Simulation summary

As measured, Y2O3 (cubic, Ia-3) has a mean surface energy of 1.66 J/m² (surface enthalpy). With optB88-vdW, we obtain for the (0001) surface of A-type Y2O3 (P-3m1) (17.4 Å film) (remark: doubtful: it includes the strain energy of another functional's geometry) a surface formation energy of 1.02 J m⁻².
With RPBE, we obtain for tetragonal ordered Al0.5Ga0.5As (#119) a calculated widest band gap in the vicinity of the Fermi level of 0.922 eV and a calculated E_LUMO − E_HOMO of 0.922 eV.
With r2SCAN, we obtain for the (11-20) surface of InAlZnO4 (R3m) (4.9 Å film) a surface formation energy of 1.41 J m⁻².
Calculations on orthorhombic WPtNi (#44) with PBEsol yield an atomic volume of 13.6 Å³/atom.
Calculations on a neutral Mg vacancy (site 2 of 3) in Mg5ZnO6 (C2/m) (36-atom cell) with PBE yield a calculated widest band gap in the vicinity of the Fermi level of 3.458 eV and a calculated E_LUMO − E_HOMO of 0.000 eV.
With PBE+U, we obtain for a (111) slab of cubic Cu2O (dicopper oxide) (#224) (thickness t = 9.8 Å) (remark: doubtful: it includes the strain energy of another functional's geometry) a surface formation energy of 0.65 J m⁻².
Calculations on monoclinic ZrTiAs2Br2 (#10) with PBE+D3(BJ) yield a heat of formation of -0.85 eV/atom.
Calculations on orthorhombic Rb2SnBr3Cl3 (#42) with r2SCAN+D3(BJ)-ATM yield a heat of formation of -1.70 eV/atom.
Calculations on a V(Ge)^0 center in α-germanium (32-atom supercell) with GFN1-xTB (tight binding) yield an electronic density of states near the Fermi level (within about 0.4 eV) of 0.295 states/eV per atom.
Calculations on a sheet of ZrPtSe2Te2 with r2SCAN (remark: doubtful) yield an electron affinity (EA) of 4.58 eV.
With PBEsol, we obtain for rhombohedral Na3LiNb4O12 (#146) an enthalpy of mixing ΔH_mix from the R3c end members LiNbO3 and NaNbO3 of 12.16 meV per atom.
Calculations on an In(i)^0 center in tetragonal ordered In0.25Ga0.75Sb (#115) (32-atom supercell, referenced to the pure elements) with revPBE+D3(BJ) (remark: doubtful: it includes the strain energy of another functional's geometry) yield a ΔEf of 1.52 eV.